First-principles data

tetragonal ordered In$_{0.5}$Al$_{0.5}$P in P$\bar{4}$m2 by r2SCAN+rVV10 → ρ 3.71 g/cc, ΔE vs. competing phases 19 meV atom⁻¹, atomization energy per atom 3.89 eV atom⁻¹
monoclinic nickel cobalt oxide NiCoO$_2$ in P2$_1$/m, double counting: following, bands: r2scan, kelvin: 600 by r2SCAN+DMFT at 600 K, paramagnetic, with an assumed rate for phonons (remark: with mostly assumed scattering) → DMFT resistivity at 600 K 162 uOhm cm
orthorhombic PdSi$_3$P$_4$ in Pmn2$_1$ by DFT-r2SCAN → mean atomic volume 18.2 Å³ per atom
orthorhombic calcium lead oxide Ca$_2$PbO$_4$ in Pbam, temperature: 300 by r2SCAN+rVV10 → maximum directional lattice thermal conductivity at room temperature from the Boltzmann transport equation with r2SCAN 12.74 W m⁻¹ K⁻¹, r2SCAN-BTE orientationally averaged lattice thermal conductivity at room temperature in the isotopically pure limit 8.79 W m⁻¹ K⁻¹, 4ph scattering rate Γ$_{4ph}$ normalised by the total rate for heat-carrying modes at room temperature (BTE with r2SCAN force constants) 6.2 %, Λ$_{50}$ at room temperature (phonon BTE, r2SCAN) 34.3 nm, a-axis lattice thermal conductivity at room temperature (r2SCAN, phonon BTE) 6.70 W m⁻¹ K⁻¹, κ$_L$ along b at room temperature (r2SCAN, phonon BTE) 6.73 W m⁻¹ K⁻¹
hexagonal Mo$_2$SiAs(11$\bar{2}$4) in P$\bar{6}$m2 by DFT-r2SCAN → surface energy γ 2.16 J/m^2
cubic europium palladium selenide EuPd$_3$Se$_4$ in Pm$\bar{3}$n by r2SCAN, Reuss's bound at 300 K → bulk modulus in the Reuss approximation at room temperature from the r2SCAN meta-GGA 85.4 GPa
tetragonal vanadium molybdenum hydride V$_2$Mo$_2$H in P$\bar{4}$m2 by DFT-r2SCAN → magnetization M 0.00 Bohr magnetons per atom
monoclinic iron tantalum telluride FeTaTe$_3$ in P2$_1$/m by Boltzmann equation in r2SCAN+rVV10 → proportion of κ$_L$ due to wave-like phonon tunnelling at room temperature (Boltzmann equation, r2SCAN) 1.09 %, mean phonon Γ/ω (r2SCAN+vdW, 300 K) 1.1 %
rhombohedral Y-Os-In compound Y$_2$Os$_3$In in R$\bar{3}$m by revTPSS → ρ 12.70 g/cc, electronic density of states at the Fermi level N(E$_F$) 1.17 per eV per atom
cubic bismuth platinum oxide Bi$_4$Pt$_4$O$_{13}$(3 3 1) in F$\bar{4}$3m by DFT-r2SCAN → surface energy γ 0.96 J/m^2
monoclinic Ca$_2$Y$_2$Sc$_2$ZrTiO$_{12}$ in Pc by DFT-HSE06 → calculated bandgap energy 5.03 eV
trigonal ScNb$_4$C$_4$N in P3m1 by DFT-r2SCAN → magnetization M 0.00 Bohr magnetons per atom